Simulation summary

Calculations on TiNiAl3 in Cmcm with DFT-r2SCAN (remark: doubtful: the cell and its end members may not have kept one structure) yield a mixing energy relative to Ti2Al3 and Ni2Al3 in the I4/mmm structure of 153.4 meV/atom.
Calculations on monoclinic Ag2HgSnOTe3 in Cm, monoclinic with DFT-PBEsol yield an average volume per atom of 27.4 Å³ per atom.
With vdW-DF-C09, we obtain for the (100) facet of monoclinic Hf2Ni2Zn3 in C2/m, monoclinic (8.2 Å thick film) (remark: doubtful: it includes the strain energy of another functional's geometry) a surface energy per unit area of 2.63 J/m^2.
With PBEsol+DMFT, we obtain for orthorhombic Ti6Mo2Al3Co in Cmmm, orthorhombic a long-time d-shell moment in the paramagnet (maximum over sites) of 0.508 μ_B, a max. d-shell μ_inst of 1.694 μ_B and a m*/m_band of 1.373.
With BEEF-vdW, we obtain for hexagonal ZrCrAlC in P-6m2, hexagonal (remark: doubtful: it includes the strain energy of another functional's geometry) a heat of formation of -0.31 eV atom⁻¹.
With r²SCAN+D3(BJ)-ATM+SOC, we obtain for the (110) surface of Ag9Cu in P4/m (13.5 Å film) (remark: doubtful: it includes the strain energy of another functional's geometry) a surface energy per unit area of 1.37 J/m^2.
Calculations on the (010) facet of monoclinic V3S4 in C2/m, monoclinic (4.8 Å thick film) with DFT-r2SCAN (remark: not the ground state) yield a WF of 5.12 eV.
With mBEEF, we obtain for orthorhombic HfSn2GeO8 in Immm, orthorhombic a harmonic mean of the directional hole effective masses of 1.657 m_0.